SrZrGe2O7(100) slab (C2), outermost layer GeO, subsurface O, from the bulk band edges by r2SCAN → E_vac − E_VBM 8.05 eV
Sm(IO3)3·2H2O(010) slab (P-1), outermost layer half a plane of O, subsurface half a plane of H, O, 2 H, half a plane of O and IO, from the bulk band edges by HSE06 (remark: 4f levels left out) → E_vac − E_VBM 8.73 eV